compound	space group	system	theory	result
Cr2GeTe3	P21/m	-	r2SCAN+rVV10	energy of formation -0.35 eV per atom
Ta3CoB3	Cmcm	(113) face	r²SCAN	work function 4.57 eV
Lu2Zn2O5	P2_1/c	-	r²SCAN	energy of formation -2.81 eV per atom
LiAg2F6	P321	-	r²SCAN	volume 12.6 Å³ per atom